DFT results

[GGA-PBE] (110) zinc-blende Si0.5Ge0.5 surface (space group #216), slab thickness 15.9 Å, H-passivated: electron affinity χ = 3.55 eV
[PW91] tetragonal ordered Na0.5Li0.5H (space group #123): mixing enthalpy with respect to Fm-3m LiH and Fm-3m NaH = 68.65 meV/atom